Simulation summary

Task: estimate the r2SCAN+U result for Ti3Ru2Ir3Si2O20 in Cmm2, #35.
Answer: bulk modulus 271 GPa

Task: estimate the r2SCAN+U result for Sr7Cu4Tc6O21 in P-1.
Answer: volume 12.7 Å³ per atom

Task: estimate the r2SCAN result for Sr7LaGe2V6O24 in R-3m, #166.
Answer: density 5.81 g/cm³, cohesive energy 5.94 eV/atom and states at Fermi level 0.319 per eV per atom

Q: What does r2SCAN+rVV10 give for CoTi3Se6S2 in C2/m?
A: The density is 5.01 g/cm³, the energy above competing phases is 78 meV/atom, the cohesive energy is 4.55 eV/atom and the states at Fermi level is 0.33 per eV per atom.

Q: What does r2SCAN give for Ca4Nd4Cu3Al2O16 in I4/mmm, #139?
A: The formation energy is -2.83 eV per atom.

Q: What does r2SCAN give for BaTa5Ni3 in Pbcm, #57?
A: The largest atomic moment is 0.09 μB, the magnetisation is 0.00 T and the size of the spin polarisation at Fermi level is 0.00 %.

Q: What does r2SCAN give for Mn3InAl5 in Cmcm, #63?
A: The formation energy is -0.21 eV per atom.

Q: What does r2SCAN+rVV10 give for AlSnO2 in P-3, #147?
A: The volume is 15.2 Å³ per atom.

Q: What does r2SCAN give for GaAl3O6 in Pna21 (no spin)?
A: The volume is 9.3 Å³ per atom.

Q: What does r2SCAN give for the (20-1) face of Sc3ZrO6 in P2_1/m, #11?
A: The surface energy is 1.42 J/m².

Q: What does DD-RSH-CAM with spin-orbit coupling give for YAl(BO3)2 in R-3, #148?
A: The calculated excess of the least direct gap over the band gap by DD-RSH-CAM is 0.13 eV.

Task: estimate the r2SCAN result for the (100) surface of GaTi4SbO12 in Fdd2.
Answer: surface energy 0.98 J/m²